crystal & theory & remark & result \\
\hline
Ti_W in free-standing monolayer 2H-WS2 & HSE06 & not checked against measurements & E^f[D^0] with hcp Ti and bcc W as reservoirs -0.25 eV \\
Au on Se's site in free-standing monolayer 2H-MoSe2 & r²SCAN+rVV10 & a lower bound, as the guest's own compounds aren't counted; not checked against measurements & defect formation energy in the neutral charge state, Mo-rich limit, bulk fcc Au as the Au reservoir 2.21 eV; defect formation energy in the neutral charge state, Se-rich limit, bulk fcc Au as the Au reservoir 3.23 eV \\
K adsorbed on free-standing single-layer 2H-WSe2 & r²SCAN+rVV10 & depends on the cell's size; not checked against measurements & defect formation energy in the neutral charge state, with the K chemical potential set by bcc K -0.42 eV \\
Sb_BV_N in an unsupported honeycomb BN monolayer (h-BN) & r²SCAN+rVV10 & depends on the cell's size; a lower bound, as the guest's own compounds aren't counted; not checked against measurements & E^f[D^0] at the B-rich limit, with solid Sb as the Sb reservoir 6.35 eV; E^f[D^0] at the N-rich limit, with solid Sb as the Sb reservoir 6.35 eV \\
Nb-on-Mo substitutional defect in unsupported monolayer 2H-MoS2 subjected to 2% equibiaxial compression & r²SCAN+rVV10 & not checked against measurements & E_f (q = 0) relative to bcc Nb and bcc Mo -0.15 eV \\
P_Te in free-standing monolayer 2H-MoTe2 & rev-vdW-DF2 & not checked against measurements & formation energy when neutral (from black P and solid Te) 0.56 eV \\